Calculated properties

crystal; symmetry; case; method; remark; result; measured
matlockite (PbFCl); -; (1 0 0) face, thickness t = 4.0 Å; HSE06@PBE; -; electron affinity 2.8 eV; -
In; P63/mmc; (10-10) surface, 5.8 Å film; PBEsol; -; work function 4.1 eV; In (I4/mmm): work function 4.1 eV (approximate)
(10-10) SrNaAs surface; P-62m; thickness t = 6.7 Å; WC; -; ionization energy 2.3 eV; -
GeSi3O8; Cmmm; neutral V_{O} (site 3 of 3), supercell size: 24 atoms; PBEsol; -; "mean outward shift of the defect site's first shell of neighbours -0.172 Å; largest shift of a host atom 0.671 Å"; -
Al3RhIr2; P-3m1; -; MACE-MPA-0 (machine-learned potential); -; bulk modulus 240 GPa; -
(1 1 1) antifluorite rubidium sulfide surface; Fm-3m; thickness t = 18.1 Å; r2SCAN; -; "mean distance to the nearest neighbour 3.364 Å; distance between the film's outermost nuclei 15.72 Å; shortest distance between two atoms 3.361 Å"; -
GaInSe2; P-3m1; -; PBEsol+D3(BJ); doubtful: it includes the strain energy of another functional's geometry; formation energy -0.4 eV/atom; -
(1 1 0) α-tin surface; Fd-3m; 4.7-Å-thick slab passivated with hydrogen; r2SCAN; -; ionization energy 5.1 eV; -
Ru3NiSi8; Pm-3m; -; optB88-vdW; doubtful: the cell and its end members may not have kept one structure; energy of mixing from NiSi2 and RuSi2 in the Fm-3m structure -41.16 meV/atom; -
Th2Ag; I4/mcm; (101) surface, 4.5 Å film; r2SCAN; -; density of states within about 0.2 eV of the Fermi level 1.134 states/eV per atom; -
Ag3LiO2; Ibam; neutral Li_{Ag} (8-fold site), relative to the pure elements, supercell of 24 atoms; WC; doubtful: it includes the strain energy of another functional's geometry; formation energy -2.1 eV; -
BiSb3O2S4; -; freestanding sheet; PBEsol; -; energy of mixing from Sb2OS2 and Bi2OS2 as such sheets 19.23 meV/atom; -
(0 0 1) Al2CoRu surface; P21; thickness t = 9.3 Å; LDA; -; density of states within about 0.2 eV of the Fermi level 1.117 states/eV per atom; -
TiSiO4; Cmmm; (100) surface, 6.2 Å film; PBEsol; -; "mean distance to the nearest neighbour 1.759 Å; distance between the film's outermost nuclei 5.911 Å; shortest distance between two atoms 1.658 Å"; -
InAl3B2N6; P1; -; PET-OMat-S (machine-learned potential); -; "transverse speed of sound in a polycrystal 5.596 km/s; elastic Debye temperature 871.6 K"; -
manganese sulfate (MnSO4); Cmcm; N_{O} (3-fold site), 4.17% N substitution; PBEsol; -; "net spin moment of the cell 29 μB; largest spin moment on one atom 3.977 μB"; -